DFT results

WC predicts that tetragonal Fe2Ni (I4/mmm) (under 1.5 GPa) has a density of states N(E) averaged over approximately EF ± 0.2 eV of 0.763 states/eV per atom, a mean magnitude of the group velocity on the Fermi surface of 3.741 10⁵ m/s, a near-EF spin polarization of -30.81 % and a largest local magnetic moment (spin contribution) of 2.491 Bohr magnetons.
PET-OMAD-S (machine-learned potential) predicts that rhombohedral Al2NP (R3m) has an elastic modulus C44 of 51.76 GPa, an isotropic Poisson ratio (VRH) of 0.284, an empirical Vickers hardness estimate of 8.726 GPa, an aggregate compressional wave velocity VP of 8.348 km/s, an aggregate shear-wave velocity VS of 4.585 km/s and an elastic Debye temperature θD of 617.8 K.